First-principles data

When the reaction C2H5* + H* → C2H6(g) (recombinative desorption) at two bonded surface atoms (In-C2H5 and As-H) on otherwise bare InAs(110) (periodic surface cell, 1.57 nm²) is calculated with r2SCAN+rVV10, the Bader partial charge of the reacting arsenic atom at the transition state is -0.61 e, the Bader partial charge of the reacting indium atom at the transition state is 0.90 e, the Bader partial charge of the reacting hydrogen atom at the transition state is 0.00 e and the Bader partial charge of the reacting carbon atom at the transition state is -0.32 e.